| Crystal | Case | Theory | Remark | SAM formation energy per molecule vs the unfunctionalized surface and gas-phase precursor (negative if exothermic) [eV] |
|---|---|---|---|---|
| bare (111)-oriented platinum surface | ordered monolayer of the carboxylic acid C7HF5O2 (R-COOH → RCOO* + ½ H2, R = pentafluorophenyl), 4.28 molecules per square nanometre, with 2 in the computational cell | optB88-vdW on rev-vdW-DF2 geometries | not checked against measurements | -1.03 |